Simulation summary

## Ru(CO) on the (0001) surface of ruthenium precovered with 9.8 oxygen atoms per nm², 1.02 nm² cell
rev-vdW-DF2 results
remark: this method missed its lab check on clean surfaces
energy of formation from Ru(s), CH4(g), H2O(g) and H2(g): 3.13 eV
change in adsorption energy relative to the clean surface (positive = weaker binding): 0.88 eV

## COOH adsorbed on Mo(110) precovered with 1.7 PhEt per nm², 1.75 nm² cell, PhEt: ethylbenzene
optB88-vdW//rev-vdW-DF2 results
remark: the same calculation in rev-vdW-DF2 missed its lab check on clean surfaces; the search may have missed a lower arrangement of the layer
E_form (ref. H2O(g), CH4(g), H2(g)): 0.32 eV

## an interstitial N2 molecule in amorphous InGaZnO4 of low density (5.24 g/cm³), at a site beside a void where it rests at charge 0 as an N2 molecule, with N bonded to Zn at 2.26 Å, and N bonded to no metal, Fermi level at the conduction band minimum, against N2 gas
r2SCAN results
remark: a learned potential made the glass; not checked against measurements; without dispersion; one site in one model
energy of formation for charge state 0: -0.08 eV